{"compound": "HgZnCl4", "system": "sheet", "method": "DFT-PBE", "computed bandgap [eV]": 2.51}
{"compound": "rhombohedral Al₂AsBi (11-20) surface", "space_group": "R3m", "system": "4.2 Å film", "method": "DFT (LDA)", "computed bandgap [eV]": 1.50}
{"compound": "cubic ordered Al₀.₂₅Ga₀.₇₅P", "space_group": "P-43m", "method": "GW (G0W0 from PBE)", "computed bandgap [eV]": 2.08}
{"compound": "orthorhombic Si₂N₂O", "space_group": "Cmc2₁", "method": "HSE06@PBE", "computed bandgap [eV]": 6.51}